Simulation summary

crystal	space group	case	theory	remark	result
the gas-phase dissociative ionization e⁻ + NbH5 → NbH4 + H⁺ + 2 e⁻	-	-	r2SCAN-D4//ωB97X-D3(BJ)	not checked against measurements	thermodynamic threshold (T = 0 K) 16.00 eV
single Cu adatom at an Zn-substituted B-type step of Cu(111), with every second edge atom replaced by Zn	-	-	transition-state theory on RPBE with r2SCAN+rVV10's prefactor	the same calculation in r2SCAN+rVV10 missed its lab check on barriers; the added element's arrangement is assumed; only a scale, as the barrier is under 3 kT	single-path rate of terrace migration by hopping at 25 °C 2.7e+11 s⁻¹; single-path rate of terrace migration by hopping at 100 °C 4.1e+11 s⁻¹; single-path rate of terrace migration by hopping at 250 °C 6.4e+11 s⁻¹; single-path rate of terrace migration by hopping at 400 °C 8.3e+11 s⁻¹
free-standing ZrO2 slab (parent phase: polar orthorhombic Pca21, orientation: (101), cation layers: 8)	-	c as the polar axis, biaxial strain of -1.5%, OH⁻/H⁺ adsorbed on the positive/negative polar surfaces, 1 each per 36 Å²	r2SCAN on r2SCAN+rVV10 geometries	not checked against measurements; sensitive to the arrangement of H	vacuum level (VL) offset of the +P face with respect to the −P face -0.02 eV
hexafluorobutadiene adsorbed on bare anatase TiO2(101)	-	coverage 0.86 per nm², reacted: 2 of its F on 1 Ti, rearranged, and in the adsorbate 1 C-C bond formed	r2SCAN+rVV10	not checked against measurements; other products may be lower	ΔE_ads, reactive, from the gas phase (exothermic < 0) -1.10 eV
CNH2* dissociation to CNH* + H* at the (110) surface of molybdenum	-	-	harmonic transition-state theory on RPBE//rev-vdW-DF2	-	log10 of the forward rate coefficient in s⁻¹ at 200 °C 2.3; log10 of the forward rate coefficient in s⁻¹ at 300 °C 4.2; log10 of the forward rate coefficient in s⁻¹ at 400 °C 5.6; log10 of the reverse rate constant in s⁻¹ at 300 °C, per site at unit coverages -1.4
O interstitial in amorphous In-Zn-O (In:Zn = 1:3)	-	at a site where it rests at charge 0 as a peroxide ion, with O bonded to Zn at 2.00 Å, Zn at 2.08 Å, Zn at 2.22 Å, and O bonded to Zn at 2.04 Å, In at 2.13 Å, Zn at 2.13 Å	HSE	a learned potential made the glass; not checked against measurements, and a related check on crystals missed; a single hole may be bound too weakly; one site in one model; a lower form of another sort isn't counted	Ec − ε(0/−1) 0.33 eV; Ec − ε(−1/−2) 0.80 eV; ε(0/−1) − Ev 1.60 eV; ε(−1/−2) − Ev 1.13 eV
the gas-phase reaction Sb(nPr)Cl2 → SbCl2 + nPr	-	-	r2SCAN-D4//PBE0-D3(BJ)	-	bond dissociation energy at 298 K (as an enthalpy) 214.1 kJ/mol
gaseous RuF4⁺	-	cation of: ruthenium tetrafluoride	ωB97M-V//ωB97X-D3(BJ)	a ground state's spin is unsure	lowest-energy spin multiplicity 2
Ir(111) surface with a 1/4 ML (2×2) oxygen overlayer in fcc hollow sites	-	Hf atom (bonded to 4 I, and to O and 2 Ir of the surface) of intact adsorbed HfI4, areal coverage of 0.98 per square nanometer	r2SCAN+rVV10	partly dissociated, with a bond stretched by over 18%; at best metastable, as a reacted form is lower; a bond of the surface opens	distance from Hf to its nearest bonded I neighbour 2.77 Å; maximum bond distance r_max(Hf–I) 3.28 Å; adsorbate–substrate bond distance d(Hf–O) 1.86 Å; minimum Hf–Ir bond distance to the substrate 2.72 Å; d_max(Hf–Ir_surf) 2.97 Å; z coordinate relative to the highest non-hydrogen atom of the slab without adsorbate 1.2 Å
tetragonal SiTa2	I4/mcm	random distribution of silicon vacancies, 6.2 defects per 100 lattice sites, i.e. 19% of the Si sublattice	GGA-PBEsol	-	typical dNN(Si–Si) 2.49 Å; typical dNN(Si→Ta) 2.59 Å; typical dNN(Ta–Ta) 2.77 Å
the bcc W(110) / C40 TaSi2(0001) junction	-	listed from the bottom up, matched at 11:4 surface cells, strained by up to 1.9%, each crystal's close-packed rows turned from the last one's by 11°	GGA-PBEsol	the same calculation in r2SCAN missed its lab check; an idealized interface	work of adhesion between lower W and upper TaSi2 4.86 J/m^2
aqueous reaction HF + [Si(OH)(BH3)(SiH3)2]⁻ → [SiF(OH)(BH3)(SiH3)]⁻ + SiH4	-	1 M undissociated species in pure water, implicit solvent only	r2SCAN-D4/SMD//B3LYP-D4	ωB97M-V favors borates' fluorination far too much, to judge by measurements; the continuum hydrates HF too weakly; continuum solvation is poor at so high a charge	Gibbs free energy of reaction at 25 °C -140.4 kJ/mol
the reactant complex of the gas-phase abstraction CoCl2 + SiH3 → CoCl + SiH3Cl	-	triplet	ωB97X-D3(BJ)	-	Co–Cl distance (bond broken in the reaction) 2.10 Å; MBO of the Co–Cl bond that breaks in the reaction 0.92; r_Si–Cl (bond formed during the reaction) 2.86 Å; MBO of the Si–Cl bond that forms in the reaction 0.20
NiSi(111) slab with one Cl atom substituted at the Ni site 0.5 Å below its Ni/Si-terminated surface	-	lattice parameters b < a < c, Cl moves off the lattice site on relaxation	BEEF-vdW on rescaled rev-vdW-DF2 geometries	the same calculation in rev-vdW-DF2 missed its lab check on pure metals; metastable, as the impurity lies lower away from the site	substitutional defect formation energy E_f (Cl source: gaseous HCl − ½ H2, Ni sink: ferromagnetic solid Ni) 0.60 eV
β-Si3N4(0001) surface with 6.0 NH2 and 6.0 NH groups per nm²	-	C atom (in C2H6Ga; bonded to 3 H and Ga; one of 2 alike) of the adsorbed product of the step N-H* + GaMe3 → N-GaMe2* + CH4, areal coverage of 0.67 per square nanometer	r2SCAN ΔSCF on r2SCAN+rVV10 geometries	its lab check passed, but had no case like this; the product may have lower forms	carbon 1s ionisation energy referred to the adsorbate-free surface's vacuum level after calibration against a single measured line 288.47 eV
I⁺ fragment ion production via e⁻ + RhI(CO)2 → Rh(CO)2 + I⁺ + 2e⁻ in the gas phase	-	-	PBE0-D3(BJ)//ωB97X-D3(BJ)	not checked against measurements; includes a large, rough spin-orbit shift	thermodynamic threshold (T = 0 K) 13.03 eV
amorphous InGaZnO4 (cooled at 3 K/ps)	-	O atom (bonded to 1 In and 3 Zn; 2.98 Å from the defect) at an O vacancy (charge +2; the missing O was bonded to 1 In, 1 Ga and 1 Zn; nearest metals Zn at 2.3 Å, Zn at 2.8 Å, Ga at 3.0 Å, Ga at 3.0 Å and In at 3.2 Å)	LAK on r2SCAN geometries	such values missed their lab check; a learned potential made the glass	nuclear quadrupole coupling constant C_Q of ¹⁷O -2.87 MHz
reactant complex of the gas-phase abstraction Cu(acac)2 + H → Cu(CH3C(O)CHC(CH2)O)(acac) + H2	-	triplet; acac: acetylacetonate	PW6B95-D3(BJ)//ωB97X-D3(BJ)	not checked against measurements	ΔH(298 K) relative to separated reactants -1.3 kJ/mol
CH3NH_ads → CH2NH_ads + H_ads on aluminum-terminated theta-phase CuAl2(001)	-	-	harmonic transition-state theory on optB88-vdW//rev-vdW-DF2	the same calculation in rev-vdW-DF2 missed its lab check on barriers; the barrier may be too low, as DFT didn't follow the whole path	log10 of the forward rate coefficient in s⁻¹ at 200 °C -0.1; log10 of the forward rate coefficient in s⁻¹ at 300 °C 2.2; log10 of the forward rate coefficient in s⁻¹ at 400 °C 3.8; log10 of the reverse rate constant in s⁻¹ at 300 °C, per site at unit coverages 1.1
TiN	Fm-3m	interstitial Cl, another low site, Cl takes a site of N and pushes that atom out, Cl next to 6 Ti and 10 N, host N displaced off the lattice sites, 0.13 Å from the nearest ideal N site	r²SCAN	-	smallest ħω of the three localized Cl modes in a rigid host lattice 38 meV; second-lowest of the three local vibrational mode energies of Cl (host atoms fixed) 43 meV; highest of the three localised-mode energies of chlorine (frozen host) 45 meV
amorphous In-Ga-Zn oxide (In:Ga:Zn = 4:2:3)	-	In atom (bonded to 5 O; to 6 O without the defect; 2.31 Å from the defect) at an O vacancy (charge 0; the missing O was bonded to 2 In and 1 Ga; nearest metals Ga at 1.4 Å, In at 1.8 Å, In at 2.3 Å, Zn at 2.7 Å and Zn at 3.4 Å)	LAK on r2SCAN geometries	such values missed their lab check, which had only other elements; a learned potential made the glass	C_Q(¹¹⁵In) 213 MHz
tetragonal Al3Ta	I4/mmm	nitrogen at an interstitial site, Al3Ti-type structure	LAK + defect scattering theory	not checked against measurements; only the initial slope, as a whole at.% may add far less; spin-orbit coupling would change it	direction-averaged residual resistivity per atomic percent in the dilute limit 36.8 μΩ cm per at.%
amorphous SiO2 with a methylated surface, used as a model of SiOCH, having 2.8 Si-CH3 and 1.4 OH per square nanometer	-	reaction [C4H9O3P]H* + HfCl4 → [C4H9O3P]HfCl3* + HCl at a full inhibitor layer of butylphosphonic acid (bound by BuPO3H2 + OH* → PC4H10O3* + H2O; 0.7 per nm²), 10 Pa gas pressure, 1.45 nm² cell	transition-state theory on rev-vdW-DF2//r2SCAN+rVV10	not checked against measurements; no saddle was found; one patch of a glass that a learned potential made; the products lie above the transition state; the slab may have a lower form; with estimated vibrations	log10 of the reaction probability at 250 °C 0.0
Sc-doped monoclinic HfO2 (P21/c) with Sc on 6.25% of cation sites and charge-compensating vacancies on 1.56% of O sites	-	no applied stress, one SQS realization with cell contents Hf30Sc2O63	HSE	not checked against measurements	calculated electronic band gap (counting any defect levels) 5.27 eV
cubic AlLi	Fd-3m	random substitution of lithium by aluminum, 6.2 defects per 100 lattice sites, i.e. 12% of the Li sublattice, static lattice, directionally averaged	LDA + Kubo-Greenwood on PBEsol geometries	not checked against measurements; over 15% unsure, as the sampled cells differ; a cell changed shape, which a film might not allow	residual resistivity ρ0 71.0 μΩ·cm; residual electrical resistivity normalized by defect concentration 11 μΩ cm per % of sites
amorphous indium gallium zinc oxide with an atomic ratio of In:Ga:Zn = 3:2:1	-	In atom (bonded to 5 O at 2.02 to 2.54 Å), quenched, defect-free, sample ID 2	r²SCAN	such values missed their lab check, which had only other elements; a learned potential made the glass	C_Q(¹¹⁵In) 238 MHz; EFG asymmetry parameter η 0.89
amorphous WO3 slab with a surface OH density of 4.1 per nm², modeling the native oxide on tungsten	-	reaction O-H* + Ru(EtCp)2 → O-Ru(EtCp)* + EtCpH (Ru(EtCp)2 = bis(ethylcyclopentadienyl)ruthenium) at a full inhibitor layer of acetic acid (bound by AcOH + OH* → C2H3O2* + H2O; 3.4 per nm²), less one molecule per cell,, surface cell area 1.46 nm²	HSE06-D3(BJ)//r2SCAN+rVV10	not checked against measurements; one patch of a glass that a learned potential made	ΔE_rxn (separated reactants → adsorbed products) 0.33 eV
reaction Ru(Me-amd)2(CO)* → Ru(Me-amd)2* + CO* on Ru(10-15)	-	Me-amd: N,N'-dimethylacetamidinate	harmonic transition-state theory on optB88-vdW//rev-vdW-DF2	the same calculation in rev-vdW-DF2 missed its lab check on barriers; an earlier saddle may be higher	log10 of the forward rate coefficient in s⁻¹ at 200 °C 13.0; log10 of the forward rate coefficient in s⁻¹ at 300 °C 13.1; log10 of the forward rate coefficient in s⁻¹ at 400 °C 13.1; log10 of the reverse rate constant in s⁻¹ at 300 °C, per site at unit coverages 11.3
an O vacancy in a stack of amorphous Ta2O5 between TiN(001) electrodes	-	5.1 Å from the electrode's outer plane at interface 1, in the amorphous Ta2O5, at a site bonded to 3 Ta, 8.6×10¹³ per cm²	LAK	one site in one model; another charge is nearly as low	Bader electron transfer from the defect to the electrode 0.40
cubic CdS	F-43m	indium-on-cadmium substitution, atoms exchanged with reservoirs of the pure elements	HSE	not checked against measurements	midgap formation energy -0.40 eV; most stable charge state with the Fermi level at midgap 1 e; formation energy in the +1 charge state with the Fermi level at the valence band maximum -1.46 eV
monoclinic HfO4Zr	Pc	gallium-on-hafnium substitution, polar orthorhombic phase, Hf and Zr in alternate (001) planes, charge -2, spin 1/2, about C1 symmetry, nucleus: Zr with 7 O at 2.01 to 2.29 Å, 3.46 Å from the atom with the most spin	r2SCAN on HSE06 geometries	this charge is never the stable one; the isotropic part lacks core polarization; in a test radical the isotropic part was over 25% off the all-electron value	⁹¹Zr dipolar hyperfine term T (A∥ = a_iso + 2T) -0.60 MHz
hexagonal GeHfRh	P-62m	structure optimized with r2SCAN	HSE06 + Boltzmann transport with a constant relaxation time	the same calculation in r2SCAN missed its lab check on Hall coefficients for a constant mean free path	normal Hall coefficient at 295 K (low field along a, negative for n-type conduction) 0.688 ×10⁻¹⁰ m³/C; 295 K low-field ordinary Hall coefficient (B along c, electrons negative, holes positive) 5.44 ×10⁻¹⁰ m³/C; orientationally averaged weak-field ordinary Hall coefficient at 295 K 2.27 ×10⁻¹⁰ m³/C